First-principles data

| Formula | Space group | Theory | Mean density of states in a window of roughly ±0.4 eV centred on E_F [states/eV per atom] |
|---|---|---|---|
| Al2CoRh | P4/mmm, tetragonal | DFT-PBE | 0.387 |